r2SCAN + T-matrix and Boltzmann transport run on 3C-carborundum [F4̄3m], F-for-C substitution, 1 × 10²⁰ cm⁻³ defects in the +2 charge state, 1 unpaired electron each, excluding scattering by free carriers (remark: this method missed its lab check on dopants that give free carriers; leaves out scattering by the defect's spin or reorientation; rough, as an atom is too loosely held to be harmonic) finished: average defect scattering rate of 2 THz phonons from mass contrast alone = 0.0041 ns⁻¹, average defect scattering rate of 3 THz phonons from mass contrast alone = 0.022 ns⁻¹, average defect scattering rate of 4 THz phonons from mass contrast alone = 0.075 ns⁻¹, average defect scattering rate of 6 THz phonons from mass contrast alone = 0.48 ns⁻¹, average defect scattering rate of 8 THz phonons from mass contrast alone = 2.3 ns⁻¹, average defect scattering rate of 12 THz phonons from mass contrast alone = 2.6 ns⁻¹